Computed values

According to r2SCAN meta-GGA, double perovskite TaScBa2O6 in Fm-3m, no. 225 has a softest optical mode frequency at q = 0 (negative if unstable) of 111.8 cm^-1, a lattice thermal conductivity at room temperature, averaged over x, y and z of 7.426 W/m-K, a phonon thermal conductivity κ_ph in the plane normal to c at room temperature of 7.397 W/m-K, a phonon thermal conductivity along the c-axis at room temperature of 7.485 W/m-K and an isotopically pure lattice thermal conductivity κ_pure at room temperature, averaged over x, y and z of 7.458 W/m-K.
At the DFT (PBEsol) level, Hf3AuAl3Si2 in P-62m shows a C33 of 202.9 GPa, a C44 of 84.45 GPa, a VRH Poisson's ratio of 0.334, an isotropic aggregate V_P of 4.706 km s⁻¹, a v_t (polycrystal) of 2.351 km s⁻¹ and a θ_D^el of 307.1 K.